Simulation summary

formula, symmetry, system, theory, remark, result
"InAs:Si (F-43m, N_Si = 6.6×10²⁰ cm⁻³, 3.7% of In sites)", -, "periodic array of neutral dopants, at the undoped r2SCAN+rVV10 lattice, no spin-orbit coupling", r²SCAN, not checked against measurements, "electron–dopant coupling strength (RMS matrix element × cell volume, Δk = 0.60 Å⁻¹, 1.21 eV from the CB edge) 230 eV Å³"
CaCu4Al8, I4/mmm, r2SCAN structure, r²SCAN + Boltzmann transport with a constant mean free path, not checked against measurements, "transverse ordinary magnetoresistance Δρ/ρ0 (three-axis mean, B × mean free path = 100 T·nm) 3.6 %; transverse ordinary magnetoresistance Δρ/ρ0 (three-axis mean, B × mean free path = 1000 T·nm) 87 %; orbital Δρ/ρ (B ∥ I, three-axis average, Bℓ = 100 T nm) 1.3 %; orbital Δρ/ρ (B ∥ I, three-axis average, Bℓ = 1000 T nm) 17 %"
gas-phase reaction W2O2F8 → 2 WOF4, -, -, r²SCAN+rVV10//PBE0-D3(BJ), not checked against measurements, reaction enthalpy for dissociation at 298 K 63.7 kJ mol⁻¹
LuSi, Cmcm, lutetium vacancy (VLu), PBEsol + defect scattering theory, not checked against measurements, "Δρ0,avg/c in the dilute limit 41.9 μΩ cm per at.%"